Simulation summary

The (001) surface of Sr3NiInO6 (space group C2/c) (ending in half a plane of Ni over O) was studied in r2SCAN+U, where its outer atoms move out from slab middle (Ni) equals -0.17 Å.